First-principles data

| formula | space group | method | result |
|---|---|---|---|
| Sr2AgCd | P21/m | PET-OMat-S (machine-learned potential) | Voigt–Reuss–Hill shear modulus 10.57 GPa; Young's modulus E in the Hill approximation 27.69 GPa; ν_VRH 0.309; speed of sound (longitudinal, polycrystalline) 2.823 km s⁻¹; polycrystalline shear wave velocity 1.484 km s⁻¹; θD^el 152.2 K |
| PtFe2CoNi | P4mm | PET-OMat-S (machine-learned potential) | Voigt–Reuss–Hill shear modulus 61.62 GPa; Young's modulus E in the Hill approximation 166.2 GPa; C11 245.5 GPa; C12 132.6 GPa; C13 169.5 GPa; C33 212.2 GPa |
| Cs2Te5 | C2/m | DFT (PBEsol) | Voigt–Reuss–Hill shear modulus 9.02 GPa; Young's modulus E in the Hill approximation 23.33 GPa; ν_VRH 0.293; speed of sound (longitudinal, polycrystalline) 2.398 km s⁻¹; polycrystalline shear wave velocity 1.298 km s⁻¹ |
| Ti4WC4N | R-3m | SevenNet-0 (machine-learned potential) | Voigt–Reuss–Hill shear modulus 115.8 GPa; Young's modulus E in the Hill approximation 306.9 GPa; C11 444.8 GPa; C12 212.6 GPa; C13 225.8 GPa; C33 419.5 GPa |
| ordered Ba0.8Ca0.2O | I4/m | rigid-ion Morse (force field) | Voigt–Reuss–Hill shear modulus 32.76 GPa; Young's modulus E in the Hill approximation 83.74 GPa; C11 131.7 GPa; C12 38.31 GPa; C13 20.70 GPa; C33 143.7 GPa |
| Co6BGe2 | P-62m | PET-OMat-S (machine-learned potential) | Voigt–Reuss–Hill shear modulus 81.64 GPa; Young's modulus E in the Hill approximation 214.1 GPa; C11 286.8 GPa; C12 151.1 GPa; C13 145.1 GPa; C33 250.1 GPa |
| TaW2Re4 | I4mm | PET-MAD-S 1.6 (machine-learned potential) | Voigt–Reuss–Hill shear modulus 88.65 GPa; Young's modulus E in the Hill approximation 236.9 GPa; C11 331.8 GPa; C12 199.5 GPa; C13 201.3 GPa; C33 305.5 GPa |
| C2H9N4O4Sb | Cc | SevenNet-0+D3(BJ) (machine-learned potential) | Voigt–Reuss–Hill shear modulus 7.55 GPa; Young's modulus E in the Hill approximation 19.90 GPa; ν_VRH 0.317 |
| Ca2CrN3 | P-1 | DFT (r2SCAN) | Voigt–Reuss–Hill shear modulus 54.46 GPa; Young's modulus E in the Hill approximation 140.2 GPa; ν_VRH 0.287; speed of sound (longitudinal, polycrystalline) 7.162 km s⁻¹; polycrystalline shear wave velocity 3.915 km s⁻¹ |
| IrNi2Cu2Al5 | P4mm | PET-OMat-S (machine-learned potential) | Voigt–Reuss–Hill shear modulus 59.03 GPa; Young's modulus E in the Hill approximation 156.7 GPa; C11 196.8 GPa; C12 122.2 GPa; C13 136.4 GPa; C33 175.7 GPa |
| Pd7Al | Fm-3m | PET-MAD-S 1.6 (machine-learned potential) | Voigt–Reuss–Hill shear modulus 47.96 GPa; Young's modulus E in the Hill approximation 131.6 GPa; C11 204.5 GPa; C12 153.5 GPa; C44 73.16 GPa; ν_VRH 0.371 |
| SrSiF | R-3m | SevenNet-l3i5 (machine-learned potential) | Voigt–Reuss–Hill shear modulus 23.96 GPa; Young's modulus E in the Hill approximation 63.23 GPa; ν_VRH 0.320; speed of sound (longitudinal, polycrystalline) 4.917 km s⁻¹; polycrystalline shear wave velocity 2.532 km s⁻¹; θD^el 311.2 K |
| VInO3 | P63/mmc | MACE-MPA-0 (machine-learned potential) | Voigt–Reuss–Hill shear modulus 27.40 GPa; Young's modulus E in the Hill approximation 77.68 GPa; C11 228.2 GPa; C12 212.9 GPa; C13 96.07 GPa; C33 195.3 GPa |
| InB3Al4N8 | R3m | PET-OMat-S (machine-learned potential) | Voigt–Reuss–Hill shear modulus 51.22 GPa; Young's modulus E in the Hill approximation 142.0 GPa; C11 251.0 GPa; C12 226.6 GPa; C13 96.34 GPa; C33 553.8 GPa |
| Ca4As2BrI | R-3m | PET-MAD-S 1.6 (machine-learned potential) | Voigt–Reuss–Hill shear modulus 20.72 GPa; Young's modulus E in the Hill approximation 51.49 GPa; C11 65.69 GPa; C12 21.12 GPa; C13 19.27 GPa; C33 51.71 GPa |
| NiCdC6N6 | Fm-3m | SG4 | Voigt–Reuss–Hill shear modulus 10.94 GPa; Young's modulus E in the Hill approximation 30.48 GPa; C11 89.88 GPa; C12 26.25 GPa; C44 4.30 GPa |